{"compound": "[Ag(C2H3O2)(H2O)2] in water", "system": "distorted T-shaped, singlet, ligand bound by 1 carboxyl O; ligand, in any protonation state: acetate", "method": "B3LYP-D4/C-PCM with no outer waters", "Ag–O(carboxyl) distance [Å]": 2.184, "distance from Ag to the nearest coordinated water oxygen [Å]": 2.263, "longest Ag–O(aqua) distance [Å]": 2.598}